DFT results

crystal; space group; case; theory; result
GaAl3Sb4; P-43m, No. 215; Sb interstitial (Sb_{i}); r2SCAN+rVV10 with HSE06 band edges; "number of unpaired electrons (q = +1) 0.00; number of unpaired electrons (q = 0) 1; number of unpaired electrons (q = -1) 0.00"
C3H4KN7O; P21; (10-1) surface, ending in half a plane of H over CN2; r2SCAN+rVV10; computed surface gap 4.08 eV
TaI2Cl3; P-1, No. 2; substitutional O on the Cl site (OCl), 2i site, fractional coordinates 0.1, 0.78, 0.61, in equilibrium with the competing phases the host would decompose into; r2SCAN+rVV10 with HSE06 band edges; formation energy (E_F = E_g/2) 1.70 eV
Heusler Ir2MnGa; -; (110) slab, Ir2MnGa-terminated, with Ir2MnGa beneath; r2SCAN meta-GGA; isotropic surface stress f (tensile positive) 4.4 N/m
Pd3Ge; Cmcm, No. 63; (130) slab, Ge-terminated, with Pd beneath; r2SCAN meta-GGA; E_vac − E_F 4.83 eV
GeP2; Pbam, No. 55; substitutional N on the P site (NP), 4h site at (0.05, 0.9, 0.5), under the most favorable growth conditions for the defect; r2SCAN+rVV10 with HSE06 band edges; formation energy (charge 0, Fermi level at VBM) 1.38 eV
CdBeO2; I-42d, No. 122; (110) slab, O-terminated, with CdBe beneath, from the bulk band edges; HSE06 hybrid DFT; VBM depth below vacuum 6.83 eV
Na2CaP2O7; P-1, No. 2; (001) slab, NaO-terminated, with O beneath, from the bulk band edges; r2SCAN meta-GGA; CBM depth below vacuum 1.04 eV